{"compound": "AgLuTe2", "space_group": "P-421m, No. 113", "system": "(1 0 0)-oriented surface, 10.3 Å thick", "method": "HSE06 hybrid DFT", "calculated E_g (direct) [eV]": 1.404}